{"formula": "GaN", "case": "N–N complex (Nᵢ–Nᵢ), charge +1, spin 1/2, about C1 symmetry, nucleus: Ga with 4 N at 1.85 to 2.01 Å and 2 Ga at 2.72 to 2.73 Å, 1.85 Å from the atom with the most spin", "xc": "HSE", "Voronoi atomic spin population ρ [electrons]": 0.007, "s-orbital spin population in the atom's PAW sphere [electrons]": 0.002, "d-projected spin magnetization within the atom's PAW sphere [electrons]": 0.006}